Crystal  System  Theory  Remark  Result
clean Ru(0001) surface  reaction Ru(dmbd)(CO)3 → Ru(dmbd)(CO)2* + CO* (Ru(dmbd)(CO)3 = tricarbonyl(2,3-dimethylbutadiene)ruthenium) at a full inhibitor layer of trimethoxy(propyl)silane (bound by Si(nPr)(OMe)3 → SiC6H15O3* + ½ H2; 1.9 per nm²), surface cell area 1.57 nm²  r2SCAN+rVV10  not checked against measurements; from a constrained structure, not a true saddle; the inhibitors move aside, over an unknown barrier; the top may be a constrained point on the way into the layer  transition-state level, with the zero of energy at the separated reactants 2.12 eV
clean W(110) surface  reaction Hf(MeCp)2Me(OMe) → Hf(MeCp)2(OMe)* + Me* (Hf(MeCp)2Me(OMe) = methoxo(methyl)bis(methylcyclopentadienyl)hafnium) at a full inhibitor layer of butanal (bound by butanal → C4H7O* + ½ H2; 4.0 per nm²), less one molecule per cell,, surface cell area 1.48 nm²  rev-vdW-DF2//r2SCAN+rVV10  not checked against measurements; from a constrained structure, not a true saddle; the inhibitors move aside, over an unknown barrier  transition-state level, with the zero of energy at the separated reactants 2.22 eV; barrier height measured from the adsorbed state 3.16 eV; increase in TS energy caused by the inhibitor, relative to the uninhibited surface, each at its best site 4.76 eV
OH-terminated amorphous SiO2 (4.1 OH nm⁻²)  reaction [CHO2]* + HfCp(NMe2)3 → NMe2* + [CHO2]Hf(C5H5)(NMe2)2 (HfCp(NMe2)3 = (cyclopentadienyl)tris(dimethylamido)hafnium) at a full inhibitor layer of HCOOH (bound by HCOOH + OH* → CHO2* + H2O; 4.1 per nm²), less one molecule per cell,, surface cell area 1.45 nm²  optB88-vdW//r2SCAN+rVV10  not checked against measurements; from a constrained structure, not a true saddle; one patch of a glass that a learned potential made; the slab has a lower form  transition-state level, with the zero of energy at the separated reactants -0.53 eV; barrier height measured from the adsorbed state 0.76 eV
a-Si3N4 slab terminated by NH2 (4.3 nm⁻²) and NH (4.3 nm⁻²)  reaction [C5H9O2]* + HfCp(NMe2)3 → NMe2* + [C5H9O2]Hf(C5H5)(NMe2)2 (HfCp(NMe2)3 = (cyclopentadienyl)tris(dimethylamido)hafnium) at a full inhibitor layer of pivalic acid (bound by tBuCOOH + NH2* → C5H9O2* + NH3; 3.4 per nm²), less one molecule per cell,, surface cell area 1.16 nm²  r2SCAN+rVV10  not checked against measurements; from a constrained structure, not a true saddle; its edge-sharing tetrahedra may be unusually reactive; one patch of a glass that a learned potential made; the slab has a lower form  transition-state level, with the zero of energy at the separated reactants 3.63 eV; barrier height measured from the adsorbed state 4.45 eV